Calculated properties

Calculations on Sc at the Mo(001)/TiN(001) coincidence interface (1 solute per 0.79 nm², 8:9 surface unit cell match, twist angle 45°, TiN strain -0.7% and -0.7%) with r²SCAN (remark: this method missed its lab check; an idealized interface, with no sites tried inside the TiN) yield a Rice-Wang embrittlement energy per solute atom, signed negative for embrittlers and positive for cohesion enhancers, solute ending up on the TiN fracture surface of 2.94 eV and a change in interfacial work of separation ΔW_sep per area, solute on the TiN side after fracture of 0.59 J m-2.
With LAK on r2SCAN geometries, we obtain for a Zn atom (bonded to 5 O; 2.71 Å from the defect) at interstitial H (charge -1; as H on metal; nearest metals Ga at 1.6 Å, Ga at 2.5 Å, Zn at 2.7 Å, Ga at 2.8 Å and Zn at 3.0 Å) in a-GaZnO (Ga:Zn = 1:1) (remark: such values missed their lab check; a learned potential made the glass; usually not the lowest form at this charge; includes a lasting rearrangement of the glass) a C_Q(⁶⁷Zn) of 26.2 MHz.
With r2SCAN+rVV10, we obtain for a surface O atom (bonded to H and 2 Zr; donating an H bond to Cl; 0.2 Å below the adsorbate-free surface's top heavy atom) beside the adsorbed product of the step O-H* + TaCl5 → O-TaCl4* + HCl on OH-terminated m-ZrO2(-111) (4.5 bridging OH nm⁻²) (areal coverage of 0.75 per square nanometer) (remark: the product may have lower forms) a d_O-H of 0.96 Å, a shortest O–Zr bond length of 2.17 Å, a largest bonded O–Zr distance of 2.42 Å and a H···Cl hydrogen-bond length (as donor) of 2.54 Å.
With B3LYP-D4/C-PCM, we obtain for the first transition state in the aqueous oxidation of the Ge-Si bond of Ge(GeH3)(SiH3)(OH)-SiH3 (a cluster model of SiGe) by peracetic acid (3 further explicit waters, etchant at 1 mol/L, multistep oxidation; at this point: Si-O forms) (remark: the vibrations don't confirm a saddle) an imaginary frequency magnitude of 22 cm-1.